Computed values

La3Pd4Cu4 (#71), under uniaxial strain of +1.5% in the [100] direction, other dimensions fixed | DFT (PBEsol) | density of electronic states g(E) within roughly 0.4 eV on either side of the Fermi level: 0.457 states/eV per atom | strain-induced change in total energy: 2.007 meV/atom | tension-positive uniaxial stress: 2.276 GPa
BiGaSe2Te (#160), at 8 GPa | DFT-LDA | density of electronic states g(E) within roughly 0.2 eV on either side of the Fermi level: 0.225 states/eV per atom